r2SCAN+rVV10 predicts that TiMoN2 [No. 164] (remark: doubtful) has a DOS within ~0.2 eV of EF of 0.259 states/eV per atom.